Calculated properties

[r²SCAN+rVV10] polar Pca2₁ phase of Hf0.5Zr0.5O2 with 12.5 cat.% Eu and compensating vacancies on 3.12% of O sites, σ = 0, Hf14Zr14Eu4O62 SQS (one configuration), monodomain, direction 1 = longest axis, direction 3 = +P defined from the fluorite structure: clamped-ion contribution to the piezoelectric constant e33 = 0.51 C m⁻², internal-strain contribution to the piezoelectric constant e33 = -1.38 C m⁻², clamped-ion elastic constant C33 = 417 GPa
[r²SCAN+rVV10] Y-doped polar orthorhombic HfO2 (Pca2₁) with Y on 6.25% of cation sites, compensating vacancies on 1.56% of O sites, and the dopants filling adjacent cation planes normal to b in turn, fully relaxed Hf30Y2O63 supercell, single-domain, x_1 along the long axis and x_3 along P, with P referenced to fluorite: clamped-ion contribution to the piezoelectric constant e33 = 0.57 C m⁻², internal-strain contribution to the piezoelectric constant e33 = -2.10 C m⁻², clamped-ion elastic constant C33 = 442 GPa